Computed values

r2SCAN+rVV10 predicts that Ba2MnAs2 (space group No. 72) (remark: without LO-TO splitting) has a highest phonon wavenumber at q = 0 (without LO–TO splitting) of 213 cm-1. r2SCAN meta-GGA gives Pd2OF2 (space group No. 141) (remark: without LO-TO splitting) a highest phonon wavenumber at q = 0 (without LO–TO splitting) of 695 cm-1. r2SCAN meta-GGA predicts that BiAu3O6 (space group No. 12) (remark: without LO-TO splitting) has a highest phonon wavenumber at q = 0 (without LO–TO splitting) of 693 cm-1. r2SCAN+rVV10 gives K2Mn3Te4 (space group Ibam) (remark: without LO-TO splitting) a highest phonon wavenumber at q = 0 (without LO–TO splitting) of 221 cm-1. r2SCAN meta-GGA gives KSrVO4 (space group Pnma) (remark: has imaginary modes; without LO-TO splitting) a highest phonon wavenumber at q = 0 (without LO–TO splitting) of 906 cm-1. r2SCAN meta-GGA predicts that Ba4Ta2WO12 (space group No. 160) (remark: without LO-TO splitting) has a highest phonon wavenumber at q = 0 (without LO–TO splitting) of 880 cm-1. r2SCAN+rVV10 predicts that Mg2Ga2S5 (space group P-3m1) (remark: without LO-TO splitting) has a highest phonon wavenumber at q = 0 (without LO–TO splitting) of 473 cm-1. r2SCAN+rVV10 predicts that Ag2HgSI2 (space group No. 36) (remark: without LO-TO splitting) has a highest phonon wavenumber at q = 0 (without LO–TO splitting) of 345 cm-1.